{"compound": "TaCo6Ga5", "space_group": "No. 65", "method": "DFT (r2SCAN)", "heat of formation [eV atom⁻¹]": -0.23}
{"compound": "Sr2TeSe", "space_group": "No. 166", "method": "r2SCAN+rVV10", "main component Vzz of the EFG tensor at Se [×10²¹ V/m²]": -2.09, "η of the EFG at Se": 0.00}
{"compound": "Ni14CuZn", "space_group": "No. 38", "method": "DFT (r2SCAN)", "heat of formation [eV atom⁻¹]": 0.00}
{"compound": "Y8MgNi2Al", "space_group": "No. 44", "method": "DFT (r2SCAN)", "shear modulus G [GPa]": 24.1, "Young's modulus [GPa]": 63.3, "lateral contraction ratio ν": 0.31, "calculated density [g/cm3]": 4.69, "B [GPa]": 56.1, "A^U": 0.04}
{"compound": "LaFePdSi2", "space_group": "No. 119", "method": "DFT (r2SCAN)", "electronic density of states at the Fermi level N(EF) [per eV per atom]": 0.42}
{"compound": "Ca3AgIn2", "space_group": "Cmmm", "method": "DFT (r2SCAN)", "intensity reflection coefficient at 450 nm [%]": 51, "intensity reflection coefficient at 550 nm [%]": 52, "intensity reflection coefficient at 633 nm [%]": 60, "intensity reflection coefficient at 650 nm [%]": 62}
{"compound": "CaGeSe2", "space_group": "No. 6", "method": "r2SCAN+rVV10", "main component Vzz of the EFG tensor at Ca [×10²¹ V/m²]": -0.38, "η of the EFG at Ca": 0.41, "magnitude of CQ(Ca) [MHz]": 0.372, "highest NQR transition frequency for Ca [MHz]": 0.078, "main component Vzz of the EFG tensor at Ge [×10²¹ V/m²]": -2.75, "η of the EFG at Ge": 0.20}
{"compound": "PtAu2Sn8", "space_group": "No. 12", "method": "DFT (r2SCAN)", "remark": "metallic, and in good metals electrons carry most of the heat", "ratio of bulk to shear moduli (K/G)": 3.86, "compressional wave velocity [km s⁻¹]": 3.04, "transverse acoustic velocity [km s⁻¹]": 1.33, "mean acoustic wave velocity [km s⁻¹]": 1.51, "Debye temperature θD [K]": 153, "glass limit of κ_lat [W/m-K]": 0.37}